* In2Ga3N5 (C2), -2% uniaxial strain along [010]: DFT-PBEsol (remark: doubtful) mean transverse strain 0.765 %
* TaO$_2$H (#123): DFT-r2SCAN formation energy -1.98 eV per atom
* Na$_2$TaNbO$_6$ (#148): SevenNet-0 (machine-learned potential) (remark: without LO-TO splitting) highest zone-center phonon frequency 899 cm⁻¹
* Li2MgSb (P4/mmm): PET-OMAD-S (machine-learned potential) lowest optical phonon at the zone centre (negative if imaginary) 125.8 cm⁻¹